HSE06 on r2SCAN geometries gives an In atom (bonded to 5 O; 2.74 Å from the defect) at an O vacancy holding two H (charge +2; as one H on metal and a hydroxyl; the missing O was bonded to 2 In and 1 Zn; nearest metals In at 2.1 Å, In at 2.1 Å, Zn at 2.6 Å, Zn at 3.6 Å and Zn at 3.6 Å) in low-density a-InGaZnO4 model with ρ = 5.53 g·cm⁻³ (remark: such values missed their lab check, which had only other elements; a learned potential made the glass; the sign means little, as η is near 1) a quadrupole coupling C_Q of ¹¹⁵In of 147 MHz.